{"formula": "the aqueous cleavage of the Sn-O bond of Sn(OH)3-OSn(OH)3 (a cluster model of SnO2) by H2PO4⁻", "case": "3 further explicit waters, etchant at 1 mol/L, a path on which the metal first binds the new group", "xc": "PBE0-D3(BJ)/SMD//B3LYP-D4", "remark": "this method missed its lab check; includes the metal's uptake of water; the metal may hold too few waters; forms with a further bridge, which can be much lower, were left out", "complexation free energy at 25 °C (reactant complex minus separated reactants) [kJ/mol]": -81.9, "activation free energy from the separated reactants to the first transition state (Sn–O bond formation) at 25 °C [kJ/mol]": -71.8, "ΔG of the intermediate vs. separated reactants (bond intact, new ligand other than H2O on the metal, 25 °C) [kJ/mol]": -107.3, "ΔG(separated reactants → product complex) at 25 °C [kJ/mol]": -75.5}
{"formula": "alpha-quartz silica", "case": "C_O-K_i pair, charge -1, atom: Si with 3 O at 1.64 to 1.68 Å and 1 C at 1.75 Å, part of the defect", "xc": "PBEsol ΔSCF on r²SCAN geometries", "remark": "such values missed their lab check; the frozen core may make Si's shifts 10 to 20% too large", "ΔEB(Si 2p) relative to the perfect crystal [eV]": -1.91}
{"formula": "gallium in place of an nickel atom in amorphous Ni55W45", "case": "site average", "xc": "PBEsol on r²SCAN geometries", "remark": "not checked against measurements; a learned potential made the glass", "substitution energy relative to bulk Ga and bulk Ni [eV]": -0.28}
{"formula": "thermal ALD of NiSi on Ni/Si-terminated NiSi(010) (axes b < a < c) from Ni(acac)2, then SiH3Cl", "case": "doses: 10 Pa for 2 s then 100 Pa for 10 s, with 5 s purges, acac: acetylacetonate", "xc": "a mean-field microkinetic model on optB88-vdW//rev-vdW-DF2 (worse than guessing on published processes)", "remark": "this model missed its lab check; the precursor already loosens a ligand as it lands; the model has no sink for the precursor's carbon, so any that stays limits growth; saturation is unsure, as dense layers rebuild the surface; no growth of NiSi, with solid SiO2 favoured; that may be false, as this functional puts deposition too far uphill", "net Ni gain per ALD cycle at a substrate temperature of 100 °C [atoms/nm²]": 0.00, "net Si gain per ALD cycle at a substrate temperature of 100 °C [atoms/nm²]": 0.00, "net Ni gain per ALD cycle at a substrate temperature of 200 °C [atoms/nm²]": 0.00, "net Si gain per ALD cycle at a substrate temperature of 200 °C [atoms/nm²]": 0.0076, "net Ni gain per ALD cycle at a substrate temperature of 300 °C [atoms/nm²]": 0.00, "net Si gain per ALD cycle at a substrate temperature of 300 °C [atoms/nm²]": 0.00}
{"formula": "C", "sg": "Fd-3m", "case": "Ge on C's site next to interstitial C, in its lowest form at each charge", "xc": "HSE06", "lowest principal value of the force dipole tensor at defect charge q = -1, Fermi level at the top of the valence band (positive when it dilates the crystal) [eV]": 38.2, "intermediate principal component of the defect elastic dipole in charge state -1, Fermi energy at the valence-band maximum, positive for a defect that expands the host [eV]": 49.5, "largest principal value of the elastic dipole tensor in charge state -1 with the Fermi level at the VBM (positive for lattice expansion) [eV]": 97.8}
{"formula": "(CH3)2NNH2 adsorbed on Ru(0001) precovered with 5.9 CH3 per nm²", "case": "1.02 nm² cell", "xc": "optB88-vdW//rev-vdW-DF2", "remark": "the same calculation in rev-vdW-DF2 missed its lab check on clean surfaces", "chemisorption or physisorption energy (negative if bound) [eV]": -1.14, "ΔE_ads relative to the clean surface (positive = weaker adsorption) [eV]": 0.67}
{"formula": "shorted capacitor of polar (Pca21) Hf0.5Zr0.5O2 (001) on Ti-ended TiN(111) and under Au(111)", "case": "8 cation planes thick, ordered alloy, rock-salt TiN and fcc Au strained to fit the film, abrupt single-domain model, polarization counted from cubic fluorite, polarized away from the top interface, at the interface that the polarization points away from", "xc": "r²SCAN+rVV10", "remark": "not checked against measurements; the film became distorted at an interface; the film reconstructed here", "distance between the film's outermost cation plane and the first electrode plane [Å]": 3.41, "buckling Δz of the first electrode plane [Å]": 0.08, "σ_Bader (electrode half next to the interface) [e/nm²]": 1.04, "average Bader charge of the film's outermost O atoms [e]": -1.23, "largest outward offset of the film's O from its terminal cation layer [Å]": 1.23}
{"formula": "a-Ga-Zn-O (cation ratio Ga:Zn = 1:5)", "case": "O atom (bonded to 2 Ga and 1 Zn; 2.77 Å from the defect) (the higher in coupling of 2 such) at an O vacancy holding two H (charge 0; as two H on metals; the missing O was bonded to 1 Ga and 3 Zn; nearest metals Zn at 1.6 Å, Ga at 2.0 Å, Zn at 2.2 Å, Zn at 2.3 Å and Ga at 3.3 Å)", "xc": "HSE06 on r²SCAN geometries", "remark": "such values missed their lab check; a learned potential made the glass", "¹⁷O NMR quadrupolar coupling parameter C_Q [MHz]": 5.39}
{"formula": "Si0.5Ge0.5(100)-2×1 passivated with one chlorine atom per dimer atom", "case": "one impact of a neutral 50 eV Ar atom, perpendicular incidence, target point 0.1 Å from the highest Si, line 0.64 Å from Cl lying 1.9 Å above the top and 0.10 Å from Si lying at the top, substrate at 0 K, depth zero at the host's highest atom and negative above it", "xc": "r²SCAN molecular dynamics", "remark": "the slab is thin for this impact; one trajectory, not a mean", "depth of the impinging particle after 0.8 fs of simulation time [Å]": -5.56, "depth of the impinging particle after 5 fs of simulation time [Å]": -4.91, "depth of the impinging particle after 9.2 fs of simulation time [Å]": -4.26, "depth of the impinging particle after 13.5 fs of simulation time [Å]": -3.61, "depth of the impinging particle after 18.5 fs of simulation time [Å]": -2.98, "depth of the impinging particle after 26 fs of simulation time [Å]": -2.45}
{"formula": "Mo(acac)3 on the Si-covered Mo(110) surface (Si coverage 11.4 nm⁻²)", "case": "1.75 nm² cell, acac: acetylacetonate", "xc": "r²SCAN+rVV10//rev-vdW-DF2", "remark": "the same calculation in rev-vdW-DF2 missed its lab check on clean surfaces", "chemisorption or physisorption energy (negative if bound) [eV]": -2.08}
{"formula": "monolayer AlGaTe3 in the α-In2Se3 structure with atomic sequence Te–Al–Te–Ga–Te from bottom to top", "case": "the polar form is the one with its fourfold metal below, lowest form kept from a search in a 1×1 cell, on the polar form's lattice, space group Cm", "xc": "r²SCAN+rVV10", "remark": "not checked against measurements; the polar form is unstable; only roughly relaxed, and may have returned to the polar or another known form", "magnitude of the potential step across it [V]": 0.57, "thickness between the outermost atomic planes [Å]": 6.86}
{"formula": "clean anatase TiO2(101)", "case": "I atom (bonded to Si, and to Ti of the surface; one of 2 alike) of intact adsorbed SiH2I2, adsorbed at an areal density of 0.86/nm²", "xc": "PBEsol ΔSCF on r²SCAN+rVV10 geometries", "remark": "not checked against measurements; at best metastable, as a reacted form is lower", "I 3d5/2 core-level shift (CLS) from the line of I bound to Si in gas-phase SiH2I2 [eV]": -0.49}
{"formula": "InAl3As4", "sg": "P-43m", "case": "B on As's site, an ordered alloy, in the growth that favours it most, with chemical potentials relative to the elements of -0.11 eV for B and -0.78 eV for As", "xc": "r²SCAN with HSE06 band edges", "remark": "not converged with the cell's size; not checked against measurements", "formation energy at the VBM for charge state -1 [eV]": 3.66}
{"formula": "wurtzite AlN", "sg": "P63mc", "case": "Sc on Al's site next to Zr on Al's site, charge +1", "xc": "r2SCAN", "remark": "such values missed their lab check", "initial-state N 1s BE shift vs. pristine bulk (one atom, 4.2 Å from defect center) [eV]": 0.84}
{"formula": "a-Ga-Zn-O (cation ratio Ga:Zn = 2:1)", "case": "O atom (bonded to 2 Ga and 1 Zn at 1.84 to 1.94 Å), pristine, quenched model 8", "xc": "HSE06 on r²SCAN geometries", "remark": "such values missed their lab check; a learned potential made the glass", "¹⁷O NMR quadrupolar coupling parameter C_Q [MHz]": 4.56}
{"formula": "antipolar orthorhombic (Pbca) Hf0.5Zr0.5O2 with Ba on 6.25% of the cation sites and Ta on 12.5% of the cation sites", "case": "stress-free, one quasi-random Hf13Zr13Ta4Ba2O64 cell", "xc": "r²SCAN+rVV10", "remark": "not checked against measurements", "calculated Eg (counting any defect levels) [eV]": 3.4}